Calculated properties

r2SCAN-D4//rev-vdW-DF2 gives the sublimation Ag2(thd)2(PEt3)2(s) → Ag2(thd)2(PEt3)2(g) (molecular crystal, space group P-1, Z = 2 in the primitive cell) (remark: the same calculation in rev-vdW-DF2 missed its lab check on differences between like compounds) a ΔH_sub(298 K) of 174.4 kJ mol⁻¹.

rev-vdW-DF2 gives solid Pb(C6H12NS2)2 (C6H12NS2 has SMILES CCN(C(=S)[S-])C(C)C) (molecular crystal, space group C2/c, Z = 2 in the primitive cell) (remark: this method missed its lab check on differences between like compounds; this functional's sublimation energies depend on the pseudopotentials) a ΔH_sub(298 K) of 172.2 kJ mol⁻¹.